First-principles data

RuNi2Pt2Pd (I4mm, #107) by HSE => density of states within about 0.4 eV of the Fermi energy 0.501 states/eV per atom, near-EF spin polarization -3.64 %, maximum atom-resolved spin moment 1.244 μB
Pd4Se (P-421c) by r²SCAN => density of states within about 0.4 eV of the Fermi energy 0.499 states/eV per atom
IrRhNi4Al6 (I4mm, #107) by MS2 => density of states within about 0.4 eV of the Fermi energy 0.441 states/eV per atom
Zr2TiCrS8 (P-3m1, #164), same cell size and shape as Zr2TiTaS8 by rev-vdW-DF2 => density of states within about 0.4 eV of the Fermi energy 0.315 states/eV per atom, near-EF spin polarization 49.95 %, maximum atom-resolved spin moment 2.472 μB